Simulation summary

Si2CO6 [C2] / GLLB-SC / theoretical band gap: 10.33 eV